Calculated properties

| compound | case | theory | remark | EB(Ga 2p) − ⟨EB(Ga 2p, defect-free film)⟩ [eV] |
|---|---|---|---|---|
| low-density amorphous InGaZnO₄ (5.24 g/cm³) | Ga atom (neighbours O at 1.83, 1.83 and 1.88 Å; H at 1.59 Å; nearest metal Zn at 3.06 Å; 1.59 Å from the defect) at an O vacancy holding two H (charge 0; as two H on metals; the missing O was bonded to 2 Ga and 2 Zn; nearest metals Ga at 1.8 Å, Zn at 2.1 Å, Ga at 2.7 Å, Zn at 2.7 Å and Zn at 3.6 Å) | HSE06 ΔSCF on r2SCAN geometries | not checked against measurements; a learned potential made the glass; includes a lasting rearrangement of the glass | -0.07 |
| a-InGaZnO (In:Ga:Zn = 1:2:1) | Ga atom (neighbours O at 1.86, 1.94, 1.97 and 2.14 Å; H at 1.61 Å; nearest metal Ga at 2.94 Å; 1.61 Å from the defect) at an O vacancy holding one H (charge +1; as H on metal; the missing O was bonded to 3 Ga; nearest metals Ga at 1.9 Å, Ga at 2.3 Å, Ga at 2.3 Å, Zn at 2.5 Å and Ga at 3.4 Å) | LAK ΔSCF on r2SCAN geometries | not checked against measurements; a learned potential made the glass; without the cell's charged background, about 0.2 eV higher per unit of positive charge | -0.30 |